First-principles data

We ran SevenNet-l3i5 (machine-learned potential) on the zirconium aluminum oxide Zr3AlO (Cmcm) and found that its softest optical mode frequency at q = 0 (negative if unstable) is 89.44 1/cm.

We ran PET-OMAD-S (machine-learned potential) on RbLaS2 (R-3m) and found that its VRH shear modulus G is 18.01 GPa, its isotropic Young's modulus in the Voigt–Reuss–Hill (VRH) scheme is 45.64 GPa, its elastic tensor component C11 is 62.92 GPa, its elastic tensor component C12 is 25.86 GPa, its elastic tensor component C13 is 15.93 GPa and its elastic tensor component C33 is 55.26 GPa.

When C12H8Br2AuN4 (P-1) is calculated with rVV10 (remark: doubtful: a missing or small moment may come from starting with too little spin, or none), the near-Fermi-level density of states (DOS, window half-width ≈ 0.4 eV) is 0.104 states/eV per atom.

We ran LDA on intermetallic CrMnPt6 (P4/mmm) and found that its ΔH_f is -0.20 eV per atom.

When CoPtNi2Si4 (I4mm) is calculated with PBEsol, the average volume per atom is 11.9 Å3/atom.

We ran PBEsol+DMFT on the neodymium manganese rhenium silicide Nd2MnReSi2 (P-4m2) (at the lattice parameters of Nd2MnReGe2) (remark: 4f levels left out) and found that its computed energy band gap is 0.00 eV.

We ran r2SCAN on intermetallic VGa4 (Im-3m) (at the lattice parameters of MnGa4) and found that its total magnetic moment per atom is 0.16 Bohr magnetons per atom.

When the cesium nickel oxide CsNiO2 (Cmcm) (AFM stacking of FM (001) layers) is calculated with PBEsol, the average volume per atom is 21.2 Å3/atom.

We ran HSE06 on intermetallic Sc6IrCo5 (Cmmm) (under uniaxial strain of +4.5% in the [001] direction) and found that its total magnetic moment per atom is 0.10 Bohr magnetons per atom.

We ran rSCAN on AlTlPo2 (I4/mcm) (biaxially strained by +4.5% in the (001) plane) and found that its strain energy per atom is 16.06 meV/atom and its avg. in-plane stress (+ = tension) is 1.555 GPa.

We ran LDA on Sn3SiC (Ima2) (at 1 GPa) (remark: doubtful) and found that its near-Fermi-level density of states (DOS, window half-width ≈ 0.2 eV) is 0.297 states/eV per atom.

When Sn4Ge10SiC (P1) (biaxially strained by -1.5% in the (001) plane) is calculated with HSE06, the computed energy band gap is 0.20 eV.

We ran HSE06+D3 on zirconium diselenide (R-3m) and found that its unit-cell parameter a is 3.779 angstrom, its c lattice constant is 19.44 angstrom, its density is 5.163 g cm⁻³ and its average nearest-neighbor distance ⟨d_NN⟩ is 2.683 angstrom. As measured, ZrSe2 (hexagonal, P-3m1) has a density of 5.48 g/cm³.

When intermetallic YPd2Sn2 (P4/nmm) is calculated with HSEsol, the near-Fermi-level density of states (DOS, window half-width ≈ 0.2 eV) is 0.391 states/eV per atom.

We ran HSE06 on Hg2RhAl3 (R-3m) (at 10 GPa) and found that its incompressibility is 145 GPa.

When the titanium niobium molybdenum selenide Ti2NbMoSe8 (Cm) is calculated with HISS, the maximum local spin moment is 1.528 μ_B.

We ran HSE06 on chalcopyrite silver gallium sulfide (I-42d) (remark: doubtful: two programs disagree under PBEsol) and found that its computed lowest direct bandgap is 2.272 eV. When it is measured, the band gap is 2.7 eV.

When intermetallic HfAu4Zn (F-43m) is calculated with r2SCAN, the average volume per atom is 18.8 Å3/atom.

We ran r2SCAN+D4 on Ga3B5N5P3 (P3m1) and found that its near-Fermi-level density of states (DOS, window half-width ≈ 0.4 eV) is 0.264 states/eV per atom.

We ran PBEsol on Hg3Mg3Se4Te2 (P3m1) and found that its VRH shear modulus G is 13.29 GPa, its isotropic Young's modulus in the Voigt–Reuss–Hill (VRH) scheme is 36.28 GPa, its elastic tensor component C11 is 68.29 GPa, its elastic tensor component C12 is 37.27 GPa, its elastic tensor component C13 is 30.71 GPa and its elastic tensor component C33 is 68.38 GPa.

We ran PBEsol+DMFT on intermetallic Ru4ZnGa5 (P4/mmm) and found that its maximum dynamically screened moment of a d shell in the paramagnetic state is 0.140 μ_B, its maximum instantaneous local moment of a d shell is 1.455 μ_B and its quasiparticle mass renormalization is 1.188.

When intermetallic IrPtNi2Al4 (I4mm) is calculated with PBEsol, the average volume per atom is 12.9 Å3/atom.

When ordered ZrPtSe2.5Te1.5 (Pm) (under uniaxial strain of -1.6% in the [100] direction) is calculated with r2SCAN+rVV10, the near-Fermi-level density of states (DOS, window half-width ≈ 0.4 eV) is 0.215 states/eV per atom, the strain energy per atom is 1.697 meV/atom and the uniaxial stress (tension positive) is -1.320 GPa.

When intermetallic TiMnFePt (Pmmm) is calculated with AM05, the near-Fermi-level density of states (DOS, window half-width ≈ 0.2 eV) is 0.794 states/eV per atom, the average electron speed at the Fermi level is 2.610 10⁵ m/s, the spin polarization around the Fermi energy is -25.73 % and the maximum local spin moment is 2.927 μ_B.

We ran r2SCAN on In3Ga3P2As4 (P3m1) (+2.4% biaxial strain in the (11-20) plane, other dimensions held) and found that its strain energy per atom is 13.25 meV/atom and its avg. in-plane stress (+ = tension) is 3.529 GPa.

We ran DSH on arsenic trichloride (R-3) (under 2 GPa) and found that its computed lowest direct bandgap is 5.986 eV.

We ran r2SCAN+D3(BJ) on Zr3SSe3Te2 (P3m1) (biaxially strained by +2.4% in the (0001) plane) and found that its strain energy per atom is 9.909 meV/atom and its avg. in-plane stress (+ = tension) is 2.428 GPa.

When intermetallic MgSc2Co (P4/mmm) is calculated with HSE06, the total magnetic moment per atom is 0.26 Bohr magnetons per atom.

We ran N12-SX on the chromium manganese telluride CrMn3Te8 (R-3m) and found that its total magnetic moment per atom is 0.96 Bohr magnetons per atom.

We ran PBEsol on intermetallic FeCuGa2 (P4/mmm) (under uniaxial strain of -2.4% in the [001] direction) and found that its unit-cell parameter a is 3.977 angstrom, its c lattice constant is 3.133 angstrom, its density is 8.675 g cm⁻³, its average nearest-neighbor distance ⟨d_NN⟩ is 2.531 angstrom, its minimum distance from Fe to its nearest neighbors is 2.531 angstrom and its longest Fe–X distance (X = first-shell neighbor) is 2.812 angstrom.

We ran PET-MAD-S 1.6 (machine-learned potential) on Sc3As2S (P-3m1) (remark: without LO-TO splitting) and found that its ω_max(Γ) is 285 1/cm.

We ran r2SCAN on orthorhombic MgSiN2 (Pna21) and found that its average volume per atom is 10.6 Å3/atom.